Simulation summary

Q: What does PBEsol give for Al2SbAsS6Se2 (space group P1)?
A: The volume is 25.3 Å³/atom.

Q: What does HSE06 give for Zr3Hf3GeSi2 (space group P-62m)?
A: The computed band gap is 0.00 eV.

Task: estimate the PBEsol result for AlCo8NbTi2 (space group #69) (+2% biaxial strain in the (001) plane).
Answer: density of states within about 0.4 eV of the Fermi level 1.095 states/eV per atom, energy relative to the unstrained cell 9.251 meV/atom and mean in-plane stress, positive in tension 6.083 GPa

Q: What does PET-OMat-S (machine-learned potential) give for Al3Bi2P3S3 (space group #25)?
A: The lowest optical phonon at the zone centre (negative if imaginary) is -49.67 cm⁻¹.

Q: What does HSE06 give for MgC2 (space group #12)?
A: The mean distance from the Mg site to its 9 nearest neighbours is 2.473 Å.

Q: What does MS-PBEl give for AlLiO2 (space group #194)?
A: The hole mass (harmonic mean over directions) is 1.182 m_e.

Q: What does rVV10 give for ZrTa2VS8 (space group P2/m)?
A: The density of states within about 0.4 eV of the Fermi level is 0.465 states/eV per atom, the spin polarisation near the Fermi level is 34.53 % and the largest spin moment on one atom is 1.478 μB.

Q: What does optPBE-vdW give for Zr4S2Se5Te (space group P3m1)?
A: The energy of formation is -1.41 eV/atom.

Task: estimate the r²SCAN result for Al5CdIr6 (space group #65).
Answer: energy of formation -0.83 eV/atom

Q: What does TM give for Pt3O8 (space group #148) (-1% biaxial strain in the (0001) plane)?
A: The density of states within about 0.4 eV of the Fermi level is 0.625 states/eV per atom, the energy relative to the unstrained cell is 2.290 meV/atom and the mean in-plane stress, positive in tension is -3.110 GPa.

Q: What does PBEsol give for ordered Ti0.25Zr0.75Co (space group #47)?
A: The volume is 14.7 Å³/atom.

Q: What does HSE06 give for GaCu3Ca2 (space group #166)?
A: The energy of formation is -0.18 eV/atom.